formula; system; functional; remark; depth of the projectile (at 64.4 fs) [Å]; depth of the projectile (at 84 fs) [Å]; depth of the projectile (at 98.1 fs) [Å]; depth of the projectile (at 112.1 fs) [Å]; depth of the projectile (at 126.1 fs) [Å]
clean GaN(10-10); one impact of a neutral 15 eV Ar atom, incident along the normal, aimed at a point 0.1 Å from the middle of the widest gap between the top atoms, on a line that passes 1.64 Å from N at the top and 1.73 Å from Ga 0.3 Å below the top, slab at 0 K, depths below the host's highest atom, negative above it; r2SCAN molecular dynamics; one trajectory, not a mean; -0.22; -0.83; -1.43; -2.05; -2.69